Computed values

formula	space group	case	functional	result
monoclinic Na2CS3	No. 15	(100) surface plane	r2SCAN+rVV10	surface energy 0.3 J/m2
orthorhombic Mg3AsN	No. 74	-	r2SCAN meta-GGA	formation energy -0.9 eV/atom
LT-TiPtGe	-	(100) surface plane	r2SCAN meta-GGA	surface energy 2.2 J/m2
Zr5Ta4C5N4	R-3m	(01-18) surface	r2SCAN meta-GGA	surface energy 2.2 J/m2
cubic Hf2N3	No. 206	(110) surface plane	r2SCAN meta-GGA	surface energy 0.8 J/m2
hexagonal Nb4Ir3B6	No. 187	spin polarization neglected	r2SCAN meta-GGA	volume 11 Å³/atom
orthorhombic Ga8SbAs7	No. 31	-	r2SCAN meta-GGA	density 5.32 g/cm³; energy above competing phases 25 meV/atom; cohesive energy 3.22 eV/atom
cubic BaPd4Ge12	No. 204	-	r2SCAN meta-GGA	formation energy -0.2 eV/atom